Simulation summary

| Compound | Space group | measured | Functional | Result |
|---|---|---|---|---|
| WNBr3 | P21/m, #11 | - | r²SCAN+rVV10 | calculated density 5.17 g/cm3; cohesive energy Ec 4.07 eV atom⁻¹ |
| CsNbCl3 | P63/mmc, #194 | - | DFT (PBE) | net magnetic moment μ 0.00 Bohr magnetons per atom |
| Bi2CoO2F4 | P-1, #2 | - | r²SCAN+U | theoretical energy band gap 2.50 eV |
| CsOH | P4mm, #99 | - | r²SCAN+rVV10 | theoretical energy band gap 4.39 eV |
| VW9 | I4/mmm, #139 | - | DFT (r2SCAN) | net magnetic moment μ 0.00 Bohr magnetons per atom |
| NaLi3N4 | Pmmm, #47 | - | DFT (r2SCAN) | volume per atom 10.8 Å³ per atom |
| TaIrBe | Pnma | - | DFT (PBEsol) | calculated density 16.10 g/cm3; density of states at the Fermi energy 0.53 per eV per atom |
| LaNbSiO | P4/nmm | - | DFT (r2SCAN) | net magnetic moment μ 0.00 Bohr magnetons per atom |
| Li5Ni3O8 | Cm, #8 | - | DFT (r2SCAN) | volume per atom 7.9 Å³ per atom |
| OsCl4 | Cmmm, #65 | OsCl4 (cubic, P4332): density = 4.38 g/cm³ | r²SCAN+rVV10 | calculated density 4.74 g/cm3; decomposition energy ΔEd (compound minus competing phases) -30 meV atom⁻¹; cohesive energy Ec 3.45 eV atom⁻¹ |
| EuHI | P4/nmm, #129 | - | r²SCAN+rVV10 | volume per atom 24.6 Å³ per atom |
| Fe2Ni | P-3m1, #164 | - | DFT (r2SCAN) | maximum on-site magnetic moment 2.87 μB; magnetization 2.17 T; magnitude of the spin polarisation P at the Fermi energy 72 %; energy of the lowest non-ferromagnetic order relative to the ferromagnetic state 151 meV per magnetic atom |
| AgFeF5 | C2/c, #15 | - | r²SCAN+U | maximum on-site magnetic moment 4.01 μB; magnetization 0.00 T; energy of the lowest non-ferromagnetic order relative to the ferromagnetic state -22 meV per magnetic atom |
| HfCo4Si2 | P42/mnm, #136 | - | DFT (r2SCAN) | net magnetic moment μ 0.77 Bohr magnetons per atom |
| SrLaFe2O6 | P321 | - | r²SCAN+U | maximum on-site magnetic moment 3.88 μB; magnetization 0.56 T; magnitude of the spin polarisation P at the Fermi energy 100 %; energy of the lowest non-ferromagnetic order relative to the ferromagnetic state -36 meV per magnetic atom |
| CdNiF5 | C2/c, #15 | - | hybrid DFT (HSE06) | maximum on-site magnetic moment 0.84 μB; magnetization 0.00 T; energy of the lowest non-ferromagnetic order relative to the ferromagnetic state -17 meV per magnetic atom |
| CsInBr4 | Cmc21 | - | r²SCAN+rVV10 | calculated density 4.34 g/cm3; decomposition energy ΔEd (compound minus competing phases) 64 meV atom⁻¹; cohesive energy Ec 2.91 eV atom⁻¹ |
| CaMnO2(OH)2 | C2/c | - | DFT (PBE) | net magnetic moment μ 0.00 Bohr magnetons per atom |
| Ca16Pd3SnO24 | P2/m, #10 | - | DFT (r2SCAN) | net magnetic moment μ 0.00 Bohr magnetons per atom |
| Ac2TeSeF2 | P4/nmm | - | r²SCAN+rVV10 | net magnetic moment μ 0.00 Bohr magnetons per atom |
| Ba2Cu6S5 | P-4m2, #115 | - | DFT (r2SCAN) | calculated density 4.98 g/cm3; cohesive energy Ec 4.03 eV atom⁻¹; density of states at the Fermi energy 0.054 per eV per atom |
| CH3I | Pnma, #62 | - | r²SCAN+D4 | volume per atom 15.6 Å³ per atom |
| PbTh2O5 | C2/m | - | r²SCAN+rVV10 | E_f -3.42 eV atom⁻¹ |
| TiPtSi | Pnma, #62 | - | DFT (PBE) | shear modulus μ 96 GPa; Young's modulus E 246 GPa |